Computed values

Calculations on FrPt2Se3 in R-3m with r2SCAN+rVV10 yield a minimum Pt–Se interatomic distance of 2.45 Å and a minimum Fr–Pt interatomic distance of 3.60 Å.
With DFT (r2SCAN), we obtain for TiSrO₃ in P4mm an effective mass of holes in the a–b plane of 1.3 m₀ and a hole effective mass along the c axis of 4.2 m₀.
With DFT (r2SCAN), we obtain for Gd3NbO7 in Pnma a minimum Nb–O interatomic distance of 1.92 Å and a minimum Gd–O interatomic distance of 2.27 Å.
Calculations on RhLaCa in R3̄m with r2SCAN+rVV10 yield a Ca 3d projected DOS at the Fermi level (states/eV per Ca atom) of 0.21, a La 5d projected DOS at the Fermi level (states/eV per La atom) of 0.44, a La 4f projected DOS at the Fermi level (states/eV per La atom) of 0.038 and a Rh 4d projected DOS at the Fermi level (states/eV per Rh atom) of 0.076.
With DFT (r2SCAN), we obtain for Sc2CoNiGa10 in P4/mmm a density of states at the Fermi level of 0.25 per eV per atom.
Calculations on CrIr5 in P-62m with DFT (r2SCAN) yield a total magnetic moment per atom of 0.00 Bohr magnetons per atom.
With r2SCAN+U+rVV10, we obtain for Tl4CrI6 in Cccm an elastic tensor component C11 of 33.0 GPa, an elastic tensor component C12 of 8.3 GPa, an elastic tensor component C13 of 13.2 GPa, an elastic tensor component C22 of 30.6 GPa, an elastic tensor component C23 of 13.0 GPa and an elastic tensor component C33 of 30.5 GPa.
With DFT (r2SCAN), we obtain for stannite SnHgCu₂Se₄ in I4̄2m a 5p orbital population per Sn atom (occupied states) of 2.0, a 4p orbital population per Se atom (occupied states) of 4.7 and a mean energy of the filled selenium 4p states measured from the Fermi level of -3.66 eV.
Calculations on Sn3Se3S in Cmcm with r2SCAN+rVV10 yield an unscreened Drude plasma energy of 3.37 eV, a minimum principal-axis bare plasma energy ħω_p,min of 2.79 eV, a lowest volume plasmon energy Ep of 16.44 eV, a solar absorptivity of the opaque material of 54 %, a luminous transmittance of a 10 nm thick film of 27 % and a spectral width of the hyperbolic regime of 0.00 eV.
Calculations on NbZrO₄ in P2₁/c with DFT (r2SCAN) yield an EFG Vzz (Zr) of 8.66 ×10²¹ V/m², a Zr quadrupolar asymmetry parameter ηQ of 0.01, an abs(CQ) for Zr of 36.9 MHz, a highest-frequency Zr NQR line of 11.1 MHz, an EFG Vzz (Nb) of -4.86 ×10²¹ V/m² and a Nb quadrupolar asymmetry parameter ηQ of 0.36.
With DFT (r2SCAN), we obtain for Zn₄Au₂Mg in R3̄m a 5d orbital population per Au atom (occupied states) of 9.8, a mean energy of the filled gold 5d states measured from the Fermi level of -5.44 eV, a 3d orbital population per Zn atom (occupied states) of 10 and a mean energy of the filled zinc 3d states measured from the Fermi level of -7.72 eV.
Calculations on Zn₂La in Imma with DFT (r2SCAN) yield a La 5d projected DOS at the Fermi level (states/eV per La atom) of 1.50, a La 4f projected DOS at the Fermi level (states/eV per La atom) of 0.16 and a Zn 3d projected DOS at the Fermi level (states/eV per Zn atom) of 0.013.
Calculations on PdNi₂Y₂ in Immm with DFT (r2SCAN) yield an EFG Vzz (Pd) of 11.3 ×10²¹ V/m², a Pd quadrupolar asymmetry parameter ηQ of 0.42, an abs(CQ) for Pd of 180 MHz and a highest-frequency Pd NQR line of 52.4 MHz.
With r2SCAN+rVV10, we obtain for ThCsBr₅ in C2/c a mean atomic volume of 38.3 Å^3/atom.
With DFT (r2SCAN), we obtain for RbAg2VO4 in I-42m a 4p orbital population per Rb atom (occupied states) of 6.0, a normalized first moment of the occupied Rb 4p projected density of states about the VBM of -10.02 eV, a 4d orbital population per Ag atom (occupied states) of 9.9, a normalized first moment of the occupied Ag 4d projected density of states about the VBM of -2.39 eV, a 3d orbital population per V atom (occupied states) of 3.0 and a normalized first moment of the occupied V 3d projected density of states about the VBM of -4.20 eV.
Calculations on Cm₄Se₇S in P1 with DFT (r2SCAN) yield a m*_DOS (electrons) of 0.44 m₀, a NC (300 K) of 7.3e+18 per cm³, an energy separation to the next conduction band of the same spin of 0.29 eV, an effective mass of holes of 0.24 m₀, a valence-band density-of-states effective mass of 1.4 m₀ and an effective density of states for holes at T = 300 K of 4.2e+19 per cm³.
Calculations on Cu₄YAs₂ in P4₂/mnm with DFT (r2SCAN) yield a 4p orbital population per As atom (occupied states) of 4.1 and a mean energy of the filled arsenic 4p states measured from the Fermi level of -4.47 eV.
With r2SCAN+rVV10 shifted to the HSE06 gap, we obtain for PuLi₂NaCl₈ in P1̄ a long-wavelength refractive index of 1.98, an electronic dielectric constant of 3.94, a 589 nm refractive index of 1.82, an optical birefringence (λ → ∞) of 0.149, a double refraction for 589 nm light of 0.309 and a photon energy at which the direct absorption coefficient reaches 1 μm⁻¹ of 1.45 eV.
Calculations on IrNi₂W in Pmmn with DFT (r2SCAN) yield a W 5d projected DOS at the Fermi level (states/eV per W atom) of 0.74, a Ni 3d projected DOS at the Fermi level (states/eV per Ni atom) of 0.64 and an Ir 5d projected DOS at the Fermi level (states/eV per Ir atom) of 0.63.
Calculations on ZnPdLa₃ in C2/m with DFT (r2SCAN) yield an unscreened Drude plasma energy of 2.32 eV, a minimum principal-axis bare plasma energy ħω_p,min of 1.91 eV, a lowest volume plasmon energy Ep of 11.02 eV, a localized surface plasmon resonance quality factor −ε1/ε2 at 633 nm of 0.33, a solar absorptivity of the opaque material of 37 % and a luminous transmittance of a 10 nm thick film of 22 %.
Calculations on La6Sn3O2 in I4/mmm with DFT (r2SCAN) yield a K0 of 62 GPa.
With r2SCAN+U, we obtain for CrMg₃₀CuO₃₂ in P4/mmm a 3d orbital population per Cu atom (occupied states) of 9.9, a normalized first moment of the occupied Cu 3d projected density of states about the VBM of -0.87 eV, a 3d orbital population per Cr atom (occupied states) of 4.2, a normalized first moment of the occupied Cr 3d projected density of states about the VBM of -4.46 eV, a 2p orbital population per O atom (occupied states) of 5.5 and a normalized first moment of the occupied O 2p projected density of states about the VBM of -5.31 eV.
Calculations on InAg₄Y₃S₈ in R3̄m with r2SCAN+rVV10 yield a formation energy relative to the convex hull of 43 meV atom⁻¹, a cohesive energy per atom of 4.58 eV atom⁻¹ and a calculated density of 5.34 g/cm^3.
With r2SCAN+U, we obtain for Na2MnFeF7 in Imma a formation enthalpy of -2.87 eV atom⁻¹.